Simulation summary

compound  system  theory  remark  result
Ti substituting for Si at the Σ5 (310)[001] symmetric tilt grain boundary in fluorite NiSi2  one solute per 0.92 nm² of boundary area  DFT-r2SCAN  not checked against measurements; the solute relaxes over 1 Å off that site  segregation energy at the most stable site, relative to a substitutional site in bulk NiSi2 (negative = favorable segregation) -0.72 eV
P substituting for Si at the coincidence interface of Si-terminated NiSi2(111) with N-terminated TiN(111)  substituting for Si 2.0 Å from the interface plane, one solute atom per 0.88 nm², matched at 7:12 surface cells, rotated by 10.9°, TiN strained by -2.8% and -2.8%  DFT-r2SCAN  not checked against measurements; an idealized interface, with no sites tried inside the TiN  energy change on moving the solute from a substitutional site in bulk NiSi2 to the segregation site -0.87 eV
substitution of Si by B at the coincidence interface formed by the Si-terminated (111) surface of NiSi2 and the Ta-terminated (0001) surface of WC-type TaN  Γ = 1/0.88 atoms/nm², 7:12 interface supercell, twisted by 10.9°, TaN lattice strained -1% and -1%  DFT-PBEsol  not checked against measurements; an idealized interface, with no sites tried inside the TaN  segregation energy at the most stable site, relative to a substitutional site in bulk NiSi2 (negative = favorable segregation) -0.99 eV